Calculated properties

formula; symmetry; case; theory; remark; γ_surf [J/m2]
Al₂C₃N₆; C2/m; (100) face; DFT (r2SCAN); -; 0.49
CuRhMg₂Sb₂; I4̄2d; (101) face; r²SCAN+rVV10; -; 1.27
HfOS; P2₁3; (221) face; r²SCAN+rVV10; -; 1.23
La₂SiSb; Cmcm; (101) face; DFT (r2SCAN); -; 0.61
Ni₄H₃; I4/mmm; (100) face; DFT (r2SCAN); -; 1.68
La2W3O12; C2/c; (11-1) surface; DFT (r2SCAN); perhaps lowered by a distortion; 0.55
AcCuSb2; I4/mmm; (105) surface; r²SCAN+rVV10; -; 0.89
TaAgO₃; C2/m; (001) face; DFT (r2SCAN); -; 0.65